Task: estimate the r2SCAN result for an H atom (neighbours Zn at 1.58 Å (which has 3 O), Ga at 1.98 Å (4 O); nearest O at 2.44 and 2.53 Å) at an O vacancy holding one H (charge -1; as H on metal; the missing O was bonded to 2 Ga and 1 Zn; nearest metals Zn at 1.9 Å, Ga at 2.0 Å, Ga at 2.7 Å, Ga at 3.2 Å and In at 3.4 Å) in amorphous In-Ga-Zn oxide (In:Ga:Zn = 1:3:2) (remark: such values missed their lab check, which had only other elements; a learned potential made the glass; metals trap two of the electrons, and in HSE06 such forms are almost never as stable as charge +1).
Answer: ²H quadrupole coupling constant C_Q 0.062 MHz and asymmetry parameter η of the electric field gradient tensor 0.29

Q: What does LAK on r²SCAN geometries give for an H atom (neighbours In at 1.85 Å (which has 4 O), In at 2.09 Å (5 O); nearest O at 2.79 and 2.82 Å) at interstitial H (charge -1; as H on metal; nearest metals In at 1.9 Å, In at 2.1 Å, In at 2.9 Å, In at 3.0 Å and Zn at 3.4 Å) in amorphous phase of In-Ga-Zn-O with 4:1:1 cation stoichiometry (remark: such values missed their lab check, which had only other elements; a learned potential made the glass; usually not the lowest form at this charge)?
A: The ²H quadrupole coupling constant C_Q is 0.061 MHz and the asymmetry parameter η of the electric field gradient tensor is 0.12.

Q: What does HSE06 on r²SCAN geometries give for an H atom (of a hydroxyl; nearest O at 0.972 and 2.05 Å; its O has In at 2.20 Å (which has 5 O), In at 2.26 Å (5 O), In at 2.36 Å (4 O)) at an O vacancy holding two H (charge +2; as one H on metal and a hydroxyl; the missing O was bonded to 2 In and 2 Zn; nearest metals In at 2.0 Å, Zn at 2.2 Å, In at 2.4 Å, Zn at 2.7 Å and Zn at 3.1 Å) in amorphous phase of In-Ga-Zn-O with 3:1:1 cation stoichiometry (remark: such values missed their lab check, which had only other elements; a learned potential made the glass)?
A: The ²H quadrupole coupling constant C_Q is 0.278 MHz and the asymmetry parameter η of the electric field gradient tensor is 0.03.

Q: What does r2SCAN give for an H atom (neighbours Zn at 1.68 Å (which has 4 O), Zn at 1.79 Å (4 O), In at 2.16 Å (5 O); nearest O at 2.40 and 2.45 Å) at interstitial H (charge -1; as H on metal; nearest metals Zn at 1.7 Å, Zn at 1.8 Å, In at 2.2 Å, Zn at 2.5 Å and In at 3.2 Å) in InGaZnO4 (amorphous) (remark: such values missed their lab check, which had only other elements; a learned potential made the glass; usually not the lowest form at this charge)?
A: The ²H quadrupole coupling constant C_Q is 0.029 MHz and the asymmetry parameter η of the electric field gradient tensor is 0.89.